formula  case  method  remark  initial-state O 1s binding-energy shift (relative to its element's mean in the defect-free film) [eV]  initial-state O 1s binding-energy shift (relative to the same atom without the defect) [eV]
amorphous InGaZnO4 cooled from the melt at 270 K/ps  O atom (bonded to 3 In and 1 Zn; 2.56 Å from the defect) at an O vacancy holding one H (charge -1; as H on metal; the missing O was bonded to 2 In and 1 Ga; nearest metals Zn at 1.5 Å, In at 1.9 Å, Zn at 2.1 Å, Zn at 2.6 Å and Ga at 3.0 Å)  DFT (r2SCAN)  not checked against measurements; a learned potential made the glass; metals trap two of the electrons, and in HSE06 such forms are almost never as stable as charge +1; includes a lasting rearrangement of the glass; without the cell's charged background, about 0.2 eV higher per unit of positive charge; with the core hole its sign may differ  0.32  0.14